Calculated properties

La5YSe4 (space group I4/m) / PET-OMat-S (machine-learned potential) (remark: without LO-TO splitting) / highest Γ-point phonon frequency: 171 cm^-1
Fe2Co5Zn (space group #139) / optPBE-vdW (remark: doubtful: it includes the strain energy of another functional's geometry) / formation energy from the elements: 0.01 eV per atom
Ba2CaMnO6 (space group Fm-3m) / HSE06 / magnetization M: 0.10 μB per atom
LaZrAgN (space group #63) / PBEsol / formation energy from the elements: -1.03 eV per atom
Co3Ni (space group #194), uniaxial strain ε = -0.8% along [1-100] / MACE-MPA-0 (machine-learned potential) / strain energy: 0.638 meV atom⁻¹ / uniaxial tensile stress (negative in compression): -2.361 GPa
LaSr3Pd (space group #107) / HSE06 / minimum optical phonon frequency ω_min at the Γ point (imaginary modes negative): 58.68 cm^-1
HfPt2S2Se4 (space group #156), at 0.5 GPa / r²SCAN+D3(BJ) / volume: 21.5 Å^3/atom
WNb2Mo4 (space group #160) / HSE06 / calculated electronic band gap: 0.00 eV
As5SbS4Te5 (space group #156) / r²SCAN+D3(BJ) / volume: 24.9 Å^3/atom
Sc4SbTe4 (space group #12), uniaxial strain ε = +2% along [001] / PBEsol / DOS near E_F (about ±0.2 eV): 0.307 states/eV per atom / strain energy: 2.014 meV atom⁻¹ / uniaxial tensile stress (negative in compression): 1.195 GPa
CaZn2O3 (space group #156), at 3 GPa / PBEsol / a: 3.332 angstrom / unit-cell parameter c: 8.217 angstrom / density: 4.600 g/cm^3 / average nearest-neighbor distance: 1.986 angstrom / distance from zinc to the closest atom in its first coordination shell: 1.936 angstrom / longest Zn bond length in the first coordination shell: 2.018 angstrom
GeSb2Se2Te2 (space group #166) / LDA / minimum optical phonon frequency ω_min at the Γ point (imaginary modes negative): -78.55 cm^-1